compound  space group  system  method  remark  result
GaTi3C2 MAX phase  -  face: (1 0 0)  r²SCAN  -  surface energy of the most stable (100) termination 2.10 J m⁻²
PaCsO3  Pm-3m  -  HSE  -  calculated minimum direct energy gap 4.93 eV
(100) CuAsTe surface  Pnma  -  r²SCAN  on (100), C next to Cu, O to Te  kinetic barrier to dissociation of surface-bound CO2 with the r2SCAN meta-GGA 2.69 eV; E_a(CO2(g) dissociative adsorption, r2SCAN) 2.559 eV; E_FS(CO2 dissociation, adjacent fragments, r²SCAN) 2.33 eV; r2SCAN TS energy for CO2 dissociation relative to the gas-phase molecule and clean surface 2.56 eV
AlBiTeCl4  I-4  neutral tellurium vacancy  r2SCAN+rVV10  -  net moment change per monovacancy (ΔM_vac) 0.00 μ_B